Relaxed structures from a DFT study of these cases:
- B on Si's site with added H near the interface of SiO2 on Si(001) (model 3)
- B on Si's site near the interface of SiO2 on Si(001) (model 3)

They can include metastable forms and reference structures, such as a clean host or a free molecule. Learned potentials proposed many of the starting structures, and made any amorphous part.

A periodic cell (BH7O69Si132), relaxed in r2SCAN:
209
Lattice="10.8886 0 0 0 10.8886 0 0.5359 0.1607 30.0152" pbc="T T T"
O 8.319 2.703 0.244
O 2.817 8.183 0.153
Si 4.41 4.103 0.635
Si 1.663 7.091 0.607
Si 3.937 9.306 0.628
Si 1.291 1.278 0.722
Si 7.252 1.557 0.774
Si 9.434 3.77 0.834
Si 7.46 7.371 0.781
Si 9.153 9.096 0.754
Si 2.825 5.402 1.85
Si 2.836 0.024 1.976
Si 8.328 5.509 1.984
Si 0.103 8.196 1.981
Si 5.579 8.202 1.951
Si 5.684 2.767 2.063
Si 8.312 10.846 2.101
Si 0.04 2.606 2.178
Si 4.234 1.379 3.333
Si 1.491 4.073 3.317
Si 4.221 6.753 3.275
Si 6.989 4.149 3.421
Si 9.719 6.784 3.389
Si 1.47 9.558 3.362
Si 6.857 9.559 3.406
Si 9.629 1.271 3.539
Si 2.858 2.733 4.695
Si 0.161 5.408 4.736
Si 5.563 5.464 4.735
Si 2.859 8.142 4.665
Si 8.282 8.162 4.705
Si 5.56 0.041 4.757
Si 8.295 2.732 4.806
Si 0.147 10.838 4.82
Si 1.5 1.37 6.091
Si 4.21 4.085 6.081
Si 9.682 4.09 6.141
Si 1.505 6.783 6.076
Si 6.936 6.813 6.1
Si 4.246 9.493 6.058
Si 9.632 9.502 6.124
Si 6.923 1.361 6.152
Si 10.933 8.063 7.443
Si 2.912 10.898 7.381
Si 0.146 2.712 7.485
Si 5.562 2.742 7.463
Si 2.863 5.447 7.455
Si 8.315 5.485 7.483
Si 5.619 8.192 7.489
Si 8.263 10.838 7.516
Si 1.669 9.311 8.572
Si 4.226 1.35 8.802
Si 9.581 1.41 8.832
Si 1.481 4.104 8.816
Si 6.92 4.122 8.81
Si 4.237 6.808 8.816
Si 9.501 6.924 8.963
Si 7.055 9.39 8.965
H 0.783 10.393 9.297
Si 10.968 5.466 10.142
B 8.272 8.149 10.109
Si 5.594 10.881 10.141
Si 2.865 2.733 10.157
Si 8.24 2.773 10.209
Si 5.63 5.505 10.192
Si 2.87 8.151 10.209
Si 10.742 0.14 10.424
Si 7.097 6.974 11.37
Si 9.415 9.303 11.373
Si 6.853 1.396 11.548
Si 4.251 4.109 11.525
Si 1.467 6.763 11.519
Si 4.195 9.61 11.528
Si 1.51 1.391 11.557
Si 9.661 4.112 11.552
Si 10.903 8.098 12.786
Si 5.616 8.217 12.758
Si 8.196 10.806 12.767
Si 11.034 2.738 12.885
Si 2.899 5.456 12.882
Si 8.293 5.521 12.862
Si 5.544 2.783 12.98
Si 2.835 10.927 12.954
Si 9.58 1.286 14.035
Si 1.39 9.434 14.092
Si 1.555 4.077 14.238
Si 4.299 6.899 14.161
Si 6.86 9.532 14.245
Si 6.961 4.194 14.297
Si 9.645 6.799 14.317
Si 4.183 1.425 14.382
Si 10.87 10.751 15.376
Si 8.356 2.679 15.478
Si 2.804 8.173 15.466
Si 11.077 5.403 15.589
Si 5.756 5.766 15.637
Si 8.247 8.209 15.629
Si 5.558 10.908 15.669
Si 3.033 2.987 15.764
O 1.054 0.889 16.077
Si 10.085 3.638 16.752
Si 7.245 1.17 16.899
Si 4.206 4.649 16.863
Si 1.777 6.58 16.866
Si 3.972 9.625 16.864
Si 9.383 9.773 16.899
Si 0.802 2.008 17.224
O 2.314 2.613 17.249
Si 6.901 7.142 17.243
O 3.001 5.632 17.414
O 8.333 10.936 17.418
H 3.055 10.549 17.59
H 9.655 4.003 18.114
O 6.733 2.023 18.196
O 4.997 4.04 18.151
O 1.063 7.253 18.168
O 9.961 9.015 18.237
Si 5.354 8.537 18.365
O 11.176 1.208 18.535
Si 6.296 3.423 18.876
O 7.543 4.47 18.903
O 9.556 6.444 18.929
Si 10.605 7.692 18.935
Si 7.977 6.035 19.119
O 5.96 9.824 19.217
O 4.755 7.514 19.514
Si 10.908 1.225 20.125
O 5.841 3.121 20.381
O 11.037 8.118 20.435
O 9.32 1.164 20.495
O 0.662 2.591 20.668
O 7.721 6.33 20.714
Si 5.642 10.394 20.707
O 0.694 10.763 20.734
O 4.661 0.786 20.755
O 3.253 2.953 21.011
Si 4.555 7.659 21.122
Si 4.716 2.336 21.228
O 1.585 4.953 21.398
Si 10.932 9.425 21.383
O 7.033 10.871 21.352
O 3.031 7.252 21.477
O 4.913 9.192 21.526
Si 8.589 0.236 21.617
Si 1.777 3.333 21.562
O 9.352 9.697 21.641
O 5.512 6.672 21.963
Si 7.01 6.106 22.16
Si 2.327 6.061 22.314
O 6.984 4.546 22.623
O 5.214 2.511 22.763
O 0.79 9.154 22.782
O 8.738 0.949 23.052
O 1.515 2.813 23.067
O 3.471 5.236 23.111
O 1.341 6.681 23.427
O 7.709 6.953 23.355
Si 6.207 3.492 23.591
H 1.97 3.223 23.81
Si 0.665 8.05 23.951
O 10.018 7.734 24.252
O 7.213 2.558 24.444
Si 8.089 1.198 24.502
Si 3.92 5.108 24.648
O 5.342 4.353 24.658
Si 8.58 7.205 24.696
O 7.181 10.795 24.924
O 2.751 4.195 25.315
O 4.044 6.563 25.328
O 1.358 8.597 25.287
O 9.319 1.423 25.528
O 8.723 5.802 25.512
O 7.951 8.352 25.663
O 5.434 8.819 25.727
Si 6.882 9.544 25.922
H 2.828 10.581 25.851
O 0.76 2.677 26.164
Si 4.54 7.648 26.425
Si 2.143 9.422 26.433
Si 10.157 2.224 26.647
Si 2.039 3.555 26.617
O 9.358 3.6 26.987
Si 8.972 5.18 26.988
O 3.244 8.386 27.062
O 3.123 2.604 27.344
O 5.297 4.137 27.42
O 6.935 10.165 27.426
O 5.398 6.82 27.534
O 1.092 9.95 27.55
O 1.635 4.771 27.593
O 5.381 1.429 27.739
O 10.187 6.019 27.689
O 7.606 5.356 27.829
O 10.351 1.181 27.881
Si 4.577 2.803 28.016
Si 6.023 5.433 28.1
Si 6.157 0.214 28.493
Si 0.579 5.519 28.558
Si 11.028 10.759 28.575
O 9.926 9.734 29.192
O 1.375 6.718 29.294
O 5.1 10.175 29.302
H 7.714 7.291 29.362
O 7.215 0.91 29.49
O 4.432 3.094 29.605
O 10.907 4.441 29.616
O 5.768 5.347 29.707
H 2.358 2.394 29.762
O 0.974 0.332 29.877

A periodic cell (BH7O69Si132, charge -1, net moment 1 μB), relaxed in r2SCAN:
209
Lattice="10.8886 0 0 0 10.8886 0 0.5359 0.1607 30.0152" pbc="T T T"
O 8.31 2.687 0.246
O 2.801 8.177 0.151
Si 4.394 4.094 0.647
Si 1.648 7.085 0.618
Si 3.922 9.297 0.636
Si 1.28 1.27 0.733
Si 7.239 1.545 0.783
Si 9.422 3.757 0.84
Si 7.439 7.359 0.787
Si 9.13 9.084 0.757
Si 2.808 5.395 1.86
Si 2.822 0.014 1.985
Si 8.314 5.496 1.985
Si 0.081 8.19 1.982
Si 5.561 8.192 1.961
Si 5.667 2.752 2.067
Si 8.288 10.828 2.11
Si 10.918 2.6 2.188
Si 4.22 1.368 3.344
Si 1.477 4.071 3.334
Si 4.199 6.747 3.285
Si 6.975 4.134 3.421
Si 9.702 6.774 3.392
Si 1.446 9.549 3.364
Si 6.83 9.547 3.425
Si 9.618 1.25 3.536
Si 2.844 2.721 4.704
Si 5.544 5.448 4.731
Si 2.827 8.135 4.67
Si 8.267 8.149 4.708
Si 8.28 2.707 4.795
Si 0.15 5.417 4.752
Si 0.133 10.829 4.831
Si 5.523 10.911 4.783
Si 1.492 1.36 6.107
Si 4.196 4.077 6.089
Si 9.669 4.066 6.119
Si 1.477 6.805 6.108
Si 6.91 6.799 6.093
Si 4.169 9.5 6.084
Si 9.621 9.481 6.13
Si 6.91 1.346 6.154
Si 8.291 5.439 7.447
Si 5.553 2.726 7.465
Si 11.017 2.703 7.48
Si 2.844 5.445 7.457
Si 10.948 8.115 7.496
Si 5.561 8.174 7.455
Si 8.261 10.825 7.511
Si 2.829 10.868 7.455
Si 4.213 1.338 8.797
Si 9.636 1.339 8.834
Si 1.476 4.093 8.819
Si 6.931 4.083 8.81
Si 4.21 6.805 8.821
Si 1.451 9.505 8.804
Si 9.488 6.865 8.888
Si 6.995 9.367 8.901
B 8.124 7.99 9.942
Si 10.96 5.463 10.132
Si 5.587 10.863 10.132
Si 8.283 2.728 10.193
Si 2.897 2.75 10.162
Si 5.622 5.48 10.173
Si 2.836 8.178 10.175
Si 11.062 10.921 10.175
H 8.911 8.774 10.6
Si 7.069 6.928 11.357
Si 1.547 1.387 11.518
Si 6.853 1.389 11.529
Si 4.271 4.112 11.529
Si 9.674 4.097 11.542
Si 1.489 6.75 11.499
Si 4.195 9.587 11.518
Si 9.825 9.697 11.72
Si 5.631 8.214 12.74
Si 11.062 2.723 12.85
Si 8.311 5.513 12.844
Si 8.189 10.881 12.833
Si 2.919 5.456 12.871
Si 10.997 8.064 12.853
Si 2.862 10.931 12.935
Si 5.567 2.786 12.969
Si 9.602 1.337 14.066
Si 1.454 9.441 14.124
Si 1.574 4.065 14.215
Si 4.32 6.905 14.155
Si 6.875 9.52 14.24
Si 6.981 4.203 14.296
Si 9.656 6.786 14.317
Si 4.21 1.421 14.369
Si 10.888 10.755 15.355
Si 8.385 2.731 15.507
Si 2.867 8.185 15.49
Si 11.114 5.405 15.573
Si 5.765 5.767 15.621
Si 8.265 8.203 15.626
Si 3.053 2.981 15.747
Si 5.593 10.915 15.66
O 1.065 0.879 16.095
Si 10.121 3.668 16.774
Si 4.222 4.643 16.845
Si 7.28 1.184 16.89
Si 1.811 6.584 16.856
Si 4.023 9.642 16.882
Si 9.405 9.774 16.878
Si 0.822 2.015 17.22
O 2.339 2.608 17.242
Si 6.914 7.135 17.233
O 3.018 5.619 17.417
O 8.366 10.944 17.409
H 3.101 10.558 17.611
O 5.021 4.033 18.133
O 6.753 2.007 18.207
H 9.745 4.041 18.151
O 1.081 7.24 18.164
O 9.987 9.021 18.225
Si 5.394 8.542 18.372
O 11.195 1.23 18.546
Si 6.316 3.418 18.863
O 7.567 4.461 18.902
O 9.565 6.454 18.936
Si 10.623 7.694 18.919
Si 7.988 6.033 19.106
O 6.021 9.808 19.246
O 4.777 7.523 19.524
Si 10.913 1.235 20.127
O 5.848 3.131 20.372
O 11.056 8.121 20.424
O 9.324 1.172 20.503
O 4.673 0.789 20.736
O 0.658 2.597 20.694
O 7.723 6.322 20.707
Si 5.66 10.399 20.714
O 0.694 10.771 20.74
O 3.256 2.952 21.001
Si 4.57 7.67 21.127
Si 4.724 2.339 21.209
O 1.596 4.957 21.407
Si 10.932 9.425 21.37
O 7.033 10.895 21.388
O 3.047 7.257 21.484
O 4.919 9.205 21.537
Si 8.598 0.236 21.621
Si 1.788 3.337 21.567
O 9.348 9.69 21.618
O 5.526 6.688 21.979
Si 7.021 6.107 22.155
Si 2.339 6.068 22.318
O 6.984 4.549 22.627
O 5.214 2.511 22.749
O 0.775 9.155 22.777
O 8.77 0.925 23.067
O 1.544 2.818 23.076
O 3.481 5.239 23.117
O 7.738 6.948 23.346
O 1.352 6.69 23.43
Si 6.208 3.486 23.583
H 2 3.234 23.816
Si 0.671 8.057 23.953
O 10.032 7.73 24.282
O 7.217 2.545 24.424
Si 8.094 1.186 24.502
O 5.341 4.335 24.659
Si 3.924 5.1 24.654
Si 8.586 7.2 24.7
O 7.177 10.788 24.922
O 2.747 4.192 25.316
O 4.049 6.552 25.337
O 1.378 8.621 25.274
O 9.311 1.415 25.54
O 8.717 5.796 25.516
O 7.944 8.347 25.66
O 5.429 8.812 25.731
Si 6.876 9.539 25.924
H 2.838 10.591 25.891
O 0.753 2.674 26.162
Si 4.538 7.641 26.435
Si 2.144 9.425 26.448
Si 2.031 3.551 26.619
Si 10.152 2.218 26.655
O 9.351 3.594 26.988
Si 8.965 5.174 26.994
O 3.239 8.376 27.067
O 3.116 2.599 27.338
O 5.288 4.131 27.422
O 6.924 10.162 27.425
O 5.395 6.814 27.543
O 1.624 4.766 27.592
O 1.079 9.938 27.556
O 5.368 1.421 27.743
O 10.181 6.014 27.689
O 7.598 5.346 27.829
O 10.351 1.175 27.886
Si 4.566 2.797 28.022
Si 6.015 5.423 28.111
Si 6.145 0.205 28.501
Si 0.569 5.509 28.566
Si 11.017 10.749 28.587
O 9.906 9.728 29.191
O 1.366 6.708 29.297
O 5.088 10.162 29.302
H 7.688 7.286 29.367
O 7.206 0.903 29.489
O 4.412 3.093 29.606
O 10.89 4.426 29.61
O 5.758 5.333 29.713
H 2.34 2.375 29.757
O 0.962 0.32 29.886

A periodic cell (BH7O69Si132, charge -1, net moment 1 μB), relaxed in r2SCAN:
209
Lattice="10.8886 0 0 0 10.8886 0 0.5359 0.1607 30.0152" pbc="T T T"
O 2.816 8.184 0.173
O 8.321 2.697 0.27
Si 1.664 7.092 0.643
Si 4.414 4.107 0.668
Si 3.934 9.306 0.661
Si 1.294 1.283 0.754
Si 7.252 1.558 0.812
Si 7.462 7.375 0.814
Si 9.152 9.102 0.79
Si 9.436 3.765 0.866
Si 2.831 5.407 1.887
Si 2.831 0.023 2.009
Si 8.332 5.51 2.01
Si 0.103 8.201 2.012
Si 5.579 8.205 1.984
Si 5.684 2.77 2.097
Si 8.304 10.846 2.142
Si 0.041 2.604 2.214
Si 4.224 6.761 3.317
Si 4.231 1.38 3.363
Si 1.492 4.079 3.353
Si 9.719 6.787 3.418
Si 1.463 9.559 3.403
Si 6.846 9.56 3.45
Si 6.991 4.158 3.454
Si 9.63 1.266 3.577
Si 2.859 2.733 4.722
Si 2.857 8.148 4.705
Si 8.283 8.163 4.734
Si 5.537 0.036 4.8
Si 8.295 2.736 4.831
Si 0.167 5.428 4.77
Si 5.572 5.474 4.776
Si 0.14 10.834 4.87
Si 1.508 1.373 6.122
Si 4.211 4.09 6.105
Si 1.498 6.808 6.123
Si 6.945 6.832 6.148
Si 4.204 9.515 6.119
Si 6.916 1.364 6.168
Si 9.688 4.098 6.156
Si 9.622 9.48 6.174
Si 0.145 2.716 7.488
Si 5.562 2.741 7.476
Si 2.862 5.452 7.47
Si 8.327 5.474 7.506
Si 10.986 8.114 7.513
Si 5.596 8.208 7.514
Si 2.845 10.882 7.462
Si 8.265 10.861 7.527
Si 4.2 1.37 8.799
Si 9.652 1.358 8.84
Si 1.511 4.076 8.823
Si 6.946 4.091 8.82
Si 4.221 6.818 8.834
Si 1.472 9.519 8.808
H 8.249 8.134 8.855
Si 9.63 6.821 8.972
Si 6.953 9.51 8.983
B 8.293 8.14 10.115
Si 5.525 0.062 10.181
Si 2.873 2.721 10.16
Si 8.288 2.729 10.193
Si 11.049 5.399 10.181
Si 5.628 5.484 10.167
Si 2.839 8.183 10.175
Si 10.98 10.837 10.171
Si 7.092 6.947 11.331
Si 9.486 9.356 11.29
Si 1.5 1.336 11.493
Si 4.259 4.097 11.513
Si 9.681 4.076 11.548
Si 1.51 6.763 11.521
Si 4.176 9.593 11.526
Si 6.869 1.407 11.551
Si 10.903 8.092 12.735
Si 5.631 8.214 12.718
Si 8.217 10.784 12.71
Si 11.061 2.69 12.843
Si 8.313 5.51 12.822
Si 2.921 5.443 12.871
Si 2.832 10.928 12.931
Si 5.553 2.784 12.968
Si 9.595 1.259 13.997
Si 4.322 6.893 14.135
Si 1.389 9.427 14.059
Si 1.567 4.048 14.2
Si 6.882 9.524 14.201
Si 6.975 4.194 14.27
Si 9.656 6.796 14.277
Si 4.189 1.416 14.359
Si 8.37 2.663 15.431
Si 2.813 8.166 15.428
Si 10.874 10.734 15.355
Si 11.09 5.391 15.54
Si 5.77 5.76 15.619
Si 8.254 8.197 15.599
Si 5.575 10.896 15.63
Si 3.041 2.977 15.742
O 1.051 0.863 16.083
Si 10.09 3.634 16.707
Si 4.213 4.642 16.836
Si 1.785 6.571 16.824
Si 3.986 9.615 16.829
Si 7.255 1.165 16.863
Si 9.383 9.763 16.87
Si 0.803 2.008 17.201
O 2.318 2.605 17.23
Si 6.911 7.139 17.227
O 3.006 5.627 17.389
O 8.338 10.93 17.398
H 3.078 10.544 17.562
O 5 4.042 18.137
H 9.648 4.003 18.065
O 1.063 7.244 18.128
O 6.742 2.024 18.162
O 9.956 9.008 18.22
Si 5.359 8.531 18.342
O 11.175 1.24 18.535
Si 6.303 3.42 18.848
O 7.548 4.467 18.899
O 9.565 6.436 18.925
Si 10.612 7.686 18.902
Si 7.983 6.034 19.104
O 5.961 9.818 19.206
O 4.76 7.515 19.507
Si 10.911 1.234 20.12
O 5.85 3.108 20.357
O 11.056 8.114 20.404
O 9.324 1.173 20.505
O 4.659 0.782 20.745
O 0.668 2.587 20.695
O 7.733 6.326 20.708
Si 5.644 10.392 20.691
O 0.693 10.763 20.717
O 3.262 2.959 21.007
Si 4.565 7.659 21.112
Si 4.726 2.333 21.209
O 7.033 10.875 21.34
O 1.592 4.951 21.42
Si 10.932 9.418 21.351
O 3.044 7.248 21.48
O 4.918 9.193 21.52
Si 8.591 0.225 21.608
Si 1.79 3.331 21.573
O 9.348 9.683 21.603
O 5.526 6.679 21.961
Si 7.023 6.108 22.153
Si 2.337 6.065 22.326
O 6.987 4.549 22.621
O 5.225 2.508 22.745
O 0.778 9.152 22.759
O 8.744 0.904 23.061
O 1.55 2.808 23.082
O 3.478 5.242 23.129
O 1.35 6.694 23.435
O 7.725 6.947 23.356
Si 6.213 3.486 23.581
H 1.992 3.236 23.822
Si 0.667 8.066 23.946
O 10.024 7.746 24.267
O 7.226 2.55 24.423
Si 8.097 1.188 24.504
O 5.346 4.332 24.659
Si 3.932 5.103 24.663
Si 8.585 7.208 24.703
O 7.181 10.799 24.951
O 2.757 4.199 25.335
O 4.071 6.556 25.343
O 1.37 8.637 25.267
O 9.33 1.431 25.524
O 8.736 5.81 25.526
O 7.945 8.353 25.668
O 5.431 8.825 25.76
Si 6.881 9.547 25.949
H 2.844 10.59 25.903
O 0.766 2.682 26.182
Si 4.54 7.644 26.449
Si 2.139 9.426 26.451
Si 2.045 3.558 26.64
Si 10.159 2.225 26.657
O 9.357 3.601 26.991
Si 8.978 5.184 27.004
O 3.228 8.368 27.067
O 3.131 2.607 27.36
O 5.303 4.138 27.438
O 6.938 10.166 27.452
O 1.639 4.772 27.616
O 5.393 6.82 27.562
O 1.074 9.938 27.559
O 10.195 6.015 27.707
O 5.384 1.429 27.765
O 7.608 5.364 27.835
O 10.345 1.175 27.883
Si 4.583 2.806 28.043
Si 6.027 5.433 28.126
Si 6.158 0.213 28.527
Si 0.582 5.513 28.589
Si 11.026 10.761 28.595
O 9.924 9.746 29.224
O 1.378 6.71 29.326
O 5.098 10.172 29.326
H 7.714 7.3 29.393
O 7.215 0.911 29.521
O 4.435 3.104 29.626
O 10.902 4.429 29.633
O 5.779 5.342 29.729
H 2.367 2.407 29.804
O 0.99 0.35 29.874

A periodic cell (BH7O69Si132, charge -2), relaxed in r2SCAN:
209
Lattice="10.8886 0 0 0 10.8886 0 0.5359 0.1607 30.0152" pbc="T T T"
O 2.83 8.177 0.165
O 8.337 2.687 0.265
Si 1.677 7.087 0.647
Si 4.428 4.098 0.67
Si 3.949 9.298 0.663
Si 1.314 1.28 0.755
Si 7.265 1.549 0.814
Si 7.486 7.364 0.806
Si 9.166 9.088 0.777
Si 9.449 3.755 0.87
Si 2.844 5.396 1.878
Si 2.849 0.017 2.006
Si 8.348 5.497 2.009
Si 0.114 8.197 2.008
Si 5.606 8.198 1.967
Si 5.696 2.761 2.094
Si 8.316 10.82 2.122
Si 0.054 2.592 2.209
Si 1.508 4.065 3.346
Si 4.262 6.746 3.285
Si 4.246 1.371 3.367
Si 7.007 4.143 3.449
Si 9.738 6.774 3.412
Si 1.485 9.548 3.393
Si 6.859 9.55 3.449
Si 9.646 1.228 3.552
Si 2.873 2.725 4.721
Si 0.188 5.413 4.749
Si 2.904 8.137 4.659
Si 8.297 8.155 4.722
Si 5.549 0.029 4.8
Si 8.312 2.699 4.792
Si 5.582 5.46 4.754
Si 0.161 10.82 4.851
Si 1.513 1.363 6.118
Si 4.226 4.089 6.101
Si 9.701 4.06 6.104
Si 1.549 6.801 6.065
Si 6.934 6.831 6.125
Si 4.212 9.505 6.115
Si 6.933 1.358 6.165
Si 9.63 9.488 6.155
Si 8.303 5.4 7.407
Si 0.185 8.136 7.41
Si 0.148 2.708 7.478
Si 5.576 2.744 7.47
Si 2.872 5.451 7.46
Si 5.614 8.207 7.51
Si 8.267 10.841 7.526
Si 2.848 10.873 7.456
Si 9.875 6.585 8.647
Si 9.651 1.349 8.834
Si 4.217 1.358 8.792
Si 1.532 4.056 8.811
Si 6.943 4.104 8.83
Si 4.231 6.82 8.826
Si 1.463 9.527 8.816
Si 6.984 9.473 8.994
H 8.797 7.635 9.495
Si 5.551 10.926 10.149
Si 2.891 2.705 10.156
Si 8.286 2.732 10.187
Si 0.19 5.371 10.171
Si 5.639 5.512 10.181
Si 2.837 8.187 10.169
Si 10.952 10.826 10.185
B 8.069 8.363 10.29
Si 7.032 7 11.419
Si 9.436 9.412 11.384
Si 1.484 1.338 11.486
Si 6.858 1.406 11.546
Si 4.259 4.113 11.507
Si 9.66 4.102 11.542
Si 1.485 6.786 11.515
Si 4.175 9.607 11.518
Si 10.883 8.111 12.746
Si 11.047 2.711 12.83
Si 8.292 5.533 12.833
Si 5.579 8.234 12.78
Si 8.204 10.836 12.779
Si 2.906 5.459 12.861
Si 2.819 10.937 12.924
Si 5.547 2.796 12.963
Si 9.583 1.317 14.034
Si 1.373 9.443 14.063
Si 1.554 4.063 14.191
Si 4.272 6.91 14.168
Si 6.857 9.547 14.234
Si 6.961 4.209 14.276
Si 9.648 6.804 14.289
Si 4.177 1.429 14.355
Si 10.859 10.757 15.353
Si 8.353 2.704 15.47
Si 11.085 5.4 15.545
Si 2.774 8.189 15.458
Si 5.747 5.773 15.616
Si 8.239 8.208 15.607
Si 3.029 2.992 15.73
Si 5.552 10.92 15.655
O 1.048 0.86 16.105
Si 10.087 3.655 16.734
Si 4.199 4.651 16.833
Si 1.77 6.577 16.84
Si 7.244 1.18 16.88
Si 3.966 9.632 16.852
Si 9.371 9.775 16.869
Si 0.799 2.02 17.204
O 2.312 2.621 17.227
Si 6.891 7.146 17.224
O 2.998 5.637 17.403
O 8.329 10.941 17.41
H 3.07 10.546 17.617
O 4.984 4.037 18.134
H 9.692 4.027 18.108
O 6.734 2.02 18.198
O 1.05 7.229 18.159
O 9.958 9.023 18.222
Si 5.35 8.536 18.345
O 11.184 1.257 18.55
Si 6.286 3.426 18.853
O 7.532 4.474 18.907
O 9.54 6.453 18.934
Si 10.596 7.695 18.907
Si 7.959 6.045 19.1
O 5.963 9.816 19.22
O 4.758 7.519 19.519
Si 10.901 1.239 20.126
O 5.824 3.133 20.367
O 11.035 8.121 20.415
O 9.312 1.17 20.501
O 4.659 0.787 20.749
O 0.643 2.59 20.724
O 7.713 6.333 20.71
Si 5.64 10.394 20.697
O 0.682 10.77 20.729
O 3.243 2.945 21.031
Si 4.56 7.665 21.119
Si 4.716 2.338 21.217
O 1.586 4.952 21.422
Si 10.924 9.423 21.361
O 7.025 10.876 21.358
O 3.039 7.251 21.487
O 4.908 9.2 21.531
Si 8.584 0.232 21.613
Si 1.773 3.333 21.59
O 9.343 9.691 21.628
O 5.517 6.687 21.979
Si 7.014 6.112 22.157
Si 2.334 6.065 22.326
O 6.983 4.552 22.625
O 5.223 2.508 22.752
O 0.782 9.154 22.763
O 8.742 0.928 23.057
O 1.528 2.827 23.104
O 3.476 5.239 23.126
O 1.347 6.691 23.436
O 7.725 6.947 23.358
Si 6.212 3.489 23.585
H 1.984 3.247 23.841
Si 0.67 8.065 23.947
O 10.025 7.749 24.261
O 7.223 2.555 24.433
Si 8.1 1.195 24.507
O 5.344 4.338 24.659
Si 3.93 5.107 24.662
Si 8.589 7.208 24.703
O 7.19 10.798 24.943
O 2.756 4.205 25.333
O 4.071 6.563 25.332
O 1.375 8.629 25.267
O 9.336 1.433 25.521
O 8.746 5.809 25.52
O 7.954 8.354 25.667
O 5.442 8.823 25.75
Si 6.89 9.549 25.948
H 2.86 10.58 25.874
O 0.775 2.68 26.179
Si 4.551 7.644 26.444
Si 2.153 9.427 26.442
Si 2.052 3.557 26.643
Si 10.168 2.224 26.658
O 9.365 3.601 26.982
Si 8.99 5.184 27.002
O 3.241 8.371 27.06
O 3.145 2.604 27.347
O 5.315 4.133 27.427
O 6.946 10.168 27.446
O 5.405 6.813 27.547
O 1.093 9.955 27.542
O 1.647 4.769 27.616
O 10.21 6.014 27.697
O 5.391 1.422 27.752
O 7.617 5.361 27.823
O 10.354 1.172 27.878
Si 4.595 2.801 28.038
Si 6.037 5.426 28.123
Si 6.165 0.212 28.528
Si 0.59 5.513 28.594
Si 11.041 10.76 28.593
O 9.948 9.732 29.204
O 1.389 6.71 29.32
O 5.106 10.166 29.317
H 7.738 7.282 29.385
O 7.223 0.919 29.508
O 4.449 3.099 29.616
O 10.903 4.425 29.623
O 5.788 5.335 29.72
H 2.383 2.401 29.798
O 1.009 0.35 29.864
